crystal & space group & system & functional & result \\
\hline
Al₃GaSb₄ & Pm & Ga-site In (In_Ga), 1 in 4 & HSE06 hybrid DFT & calculated largest energy gap near the Fermi level 1.237 eV; calculated electronic gap between occupied and empty levels 1.237 eV \\
AuCuSn(110) slab & F4̄3m & 10.7 Å film & GGA-PBEsol & calculated band gap 0.00 eV \\